hexagonal Tl2Pd4EuCa in No. 187 | r2SCAN meta-GGA | magnetic moment at the Eu site: 6.74 Bohr magnetons
trigonal PuAlAcO6 in No. 149 | r²SCAN+U | magnetic moment at the Pu site: 2.15 Bohr magnetons | magnetic moment at the O site: -0.09 Bohr magnetons
TiCrPt6 in P4/mmm | r2SCAN meta-GGA | magnetic moment at the Ti site: 0.08 Bohr magnetons | magnetic moment at the Cr site: 3.33 Bohr magnetons
monoclinic CrTl2RbCl6 in No. 14 | r²SCAN+U+rVV10 | magnetic moment at the Cr site: 2.74 Bohr magnetons
monoclinic CdEuB5O10 in No. 14 | r2SCAN meta-GGA | magnetic moment at the Eu site: 6.01 Bohr magnetons
orthorhombic Ru3Ta2Hf in No. 65 | r2SCAN meta-GGA | magnetic moment at the Hf site: -0.04 Bohr magnetons
cubic RhTl2Br6 in No. 225 | r²SCAN+rVV10 | magnetic moment at the Rh site: 0.47 Bohr magnetons | magnetic moment at the Br site: 0.05 Bohr magnetons
monoclinic Al3NiNaCl12 in No. 14 | r²SCAN+U+rVV10 | magnetic moment at the Ni site: 1.68 Bohr magnetons
rhombohedral AlZnIrLa in No. 160 | r2SCAN meta-GGA | magnetic moment at the La site: 0.04 Bohr magnetons | magnetic moment at the Ir site: 0.04 Bohr magnetons
Ba2InTcO6 in Fm-3m | r2SCAN meta-GGA | magnetic moment at the Tc site: 1.15 Bohr magnetons | magnetic moment at the O site: 0.04 Bohr magnetons
Mn2PdCuSb2 in R3m | r2SCAN meta-GGA | magnetic moment at the Pd site: 0.14 Bohr magnetons | magnetic moment at the Cu site: 0.09 Bohr magnetons
orthorhombic Pt6MnTi5 in No. 71 | r2SCAN meta-GGA | magnetic moment at the Mn site: 3.90 Bohr magnetons
SrRhO3 in I4/mcm | r2SCAN meta-GGA | magnetic moment at the Rh site: 0.53 Bohr magnetons
rhombohedral YbNbB2O6 in No. 148 | r2SCAN meta-GGA | magnetic moment at the Yb site: -0.41 Bohr magnetons | magnetic moment at the Nb site: 0.73 Bohr magnetons
triclinic Ni2CoMn3P6O24 in No. 1 | r²SCAN+U | magnetic moment at the Co site: -3.04 Bohr magnetons
orthorhombic AlPtRh in No. 62 | r2SCAN meta-GGA | magnetic moment at the Rh site: 0.21 Bohr magnetons | magnetic moment at the Pt site: 0.07 Bohr magnetons
orthorhombic CuLa3Ge2 in No. 62 | r2SCAN meta-GGA | magnetic moment at the Cu site: 0.04 Bohr magnetons
monoclinic Cs2CrCl5·4H2O in No. 15 | r²SCAN+U | magnetic moment at the Cr site: 2.47 Bohr magnetons
monoclinic RhAlLi4O6 in No. 5 | r2SCAN meta-GGA | magnetic moment at the Rh site: 0.90 Bohr magnetons
Y2MgRu3 in P63/mmc | r2SCAN meta-GGA | magnetic moment at the Y site: -0.13 Bohr magnetons | magnetic moment at the Ru site: 0.83 Bohr magnetons
trigonal NpKRbBr6 in No. 163 | r²SCAN+U | magnetic moment at the Np site: 2.99 Bohr magnetons
monoclinic NpRhBaS3 in No. 11 | r2SCAN meta-GGA | magnetic moment at the Rh site: -0.31 Bohr magnetons | magnetic moment at the Np site: 3.47 Bohr magnetons
Ra2CaPtO6 in Fm-3m | r2SCAN meta-GGA | magnetic moment at the Pt site: 0.60 Bohr magnetons | magnetic moment at the O site: 0.18 Bohr magnetons
cubic NbGdRa2O6 in No. 225 | r2SCAN meta-GGA | magnetic moment at the Gd site: 6.84 Bohr magnetons